DFT results

SnZnAuCuSe4 in No. 82 by HSE06 -> calculated VBM–CBM gap 0.45 eV
Ag2LaSi2 in No. 69 by r2SCAN+SOC -> calculated VBM–CBM gap 0.00 eV
Cr2AgScO8 in No. 119, pressurized to 7.5 GPa by M06 -> calculated VBM–CBM gap 2.47 eV
ScAgCsFrCl6 in No. 216 by r²SCAN -> calculated VBM–CBM gap 3.67 eV